Calculated properties

Within DFT-PBE, rhombohedral In$_3$GaO$_6$ [R3, No. 146] (+1.2% biaxial strain in the (0001) plane) is found to have a strain perpendicular to the (0001) plane of -1.070 %.